Calculated properties

Q: What does r2SCAN with HSE06 band edges give for a zinc monovacancy in stannite Cu2GeSe4Zn (remark: further charges may be stable)?
A: The number of unpaired spins in charge state 0 is 0.00, the number of unpaired spins in charge state -1 is 1 and the number of unpaired spins in charge state -2 is 0.00.

Task: estimate the r2SCAN+rVV10 result for orthorhombic AsAuS [Pca21].
Answer: E_form -0.10 eV/atom

Q: What does r2SCAN with HSE06 band edges give for a barium monovacancy in monoclinic BaO8P2Si [C2/m] (under the most favorable growth conditions for the defect)?
A: The defect formation energy at mid-gap is -0.68 eV.

Q: What does r2SCAN with HSE06 band edges give for a molybdenum monovacancy in majindeite (Mg2Mo3O8) (under the most favorable growth conditions for the defect)?
A: The defect formation energy at mid-gap is 2.27 eV.